Computed values

According to r2SCAN, YSc₃Pd₂ in Pmc2₁ has an absorption cross section per unit volume of a small sphere in water from 400 to 700 nm of 21 μm²/μm³ and an absorption cross section per unit volume of a small sphere in water from 700 to 1350 nm of 6.3 μm²/μm³.